Calculated properties

| Compound | Space group | Case | Method | Result |
|---|---|---|---|---|
| TiNBr | R-3m, rhombohedral | -3% axial strain in the [11-20] direction | optB88-vdW | strain energy 6.494 meV per atom; uniaxial stress σ (positive in tension) -4.305 GPa |
| ordered Zn0.5Cd0.5P2 | Pc, monoclinic | +4.5% shear, axes [010] and [001] | PBEsol | strain energy 4.941 meV per atom; tangential stress 1.671 GPa |
| Ca3SeC3 | Cmmm, orthorhombic | +1.5% [010] uniaxial strain, lateral dimensions fixed | PBEsol+D4 | strain energy 2.360 meV per atom; uniaxial stress σ (positive in tension) 2.453 GPa |
| CdZn2S2Se | C222 | +1% biaxial strain in the (001) plane | PET-MAD-S 1.6 (machine-learned potential) | strain energy 1.360 meV per atom; mean in-plane normal stress in the tension-positive convention 1.080 GPa |
| cuprite (Cu2O) | - | under biaxial strain of +3% in the (110) plane, other dimensions fixed | PBEsol+U | strain energy 15.48 meV per atom; mean in-plane normal stress in the tension-positive convention 6.489 GPa |
| MoW3 | Immm | -2% biaxial strain in the (010) plane | PET-OMat-S (machine-learned potential) | strain energy 21.35 meV per atom; mean in-plane normal stress in the tension-positive convention -10.98 GPa |
| AlLiCs2Cl6 | Fm-3m, cubic | under biaxial strain of +2.25% in the (111) plane, other dimensions fixed | PBEsol | strain energy 4.487 meV per atom; mean in-plane normal stress in the tension-positive convention 1.204 GPa |
| Li2RbCsI4 | Imm2, orthorhombic | biaxially strained by +2% in the (100) plane | rSCAN | strain energy 2.261 meV per atom; mean in-plane normal stress in the tension-positive convention 0.434 GPa |
| CdZnMg2Te4 | Pm, monoclinic | biaxially strained by -2.4% in the (001) plane | AM05 | strain energy 6.917 meV per atom; mean in-plane normal stress in the tension-positive convention -1.393 GPa |
| AlIn2P2As | P3m1, trigonal | biaxially strained by -0.5% in the (0001) plane | PBEsol | strain energy 0.565 meV per atom; mean in-plane normal stress in the tension-positive convention -0.735 GPa |
| ordered Mg0.75Zn0.25O | Pm-3m, cubic | -1.5% axial strain in the [111] direction | WC | strain energy 2.023 meV per atom; uniaxial stress σ (positive in tension) -4.646 GPa |
| GaGeP | P3m1 | +3% shear strain between [0001] and [11-20] | MS-PBEl | strain energy 2.137 meV per atom; tangential stress 1.474 GPa |